Computed values

Formula, System, Functional, Remark, Mean optical permittivity
polar orthorhombic ZrO2 (space group 29) with cation-site Na at 6.25% and compensating O vacancies on 4.69% of the O sublattice, "no applied stress, one SQS realization with cell contents Zr30Na2O61", r²SCAN+rVV10, not checked against measurements, 4.84
m-phase ZrO2 (P21/c) containing silicon at 3.12% and tin at 3.12% of all cations, "no applied stress, one SQS realization with cell contents Zr30SiSnO64", DFT-LDA, not checked against measurements, 5.21
"HfO2 with the monoclinic P21/c structure, Ho acceptors on 12.5% of the cation sublattice, O-site vacancies (3.12%) providing charge compensation", "no applied stress, one SQS realization with cell contents Hf28Ho4O62", GGA-PBEsol, not checked against measurements, 4.82
"tetragonal HfO2 (P42/nmc) doped with carbon on 1.56% of the anion sites, charge-balanced by oxygen vacancies on 1.56% of the O sites", "relaxed lattice, Hf32CO62 simulation cell", GGA-PBEsol, "not checked against measurements; the tetragonal cell is distorted, and is tetragonal only on average; the cell is held, and may deform if free", 5.29
polar orthorhombic (Pca21) HfO2 with Ag on 6.25% of the cation sites and compensating vacancies on 4.69% of the O sites, "stress-free, one quasi-random Hf30Ag2O61 cell", GGA-PBEsol, not checked against measurements, 5.14
"Ti-doped m-Hf0.75Zr0.25O2 (P21/c), 3.12 cat% Ti", "no applied stress, one SQS realization with cell contents Hf23Zr8TiO64", DFT-LDA, not checked against measurements, 5.14
polar Pca2₁ Hf0.5Zr0.5O2 with cation-site fractions of 6.25% Sr and 6.25% W, "no applied stress, one SQS realization with cell contents Hf14Zr14Sr2W2O64", r2SCAN meta-GGA, not checked against measurements, 4.93
HfO2 in the tetragonal P42/nmc phase with 6.25% aluminum and 3.12% molybdenum substitution on the cation sublattice, "no applied stress, one SQS realization with cell contents Hf29Al2MoO64", GGA-PBEsol, "not checked against measurements; the tetragonal cell is distorted, and is tetragonal only on average", 5.08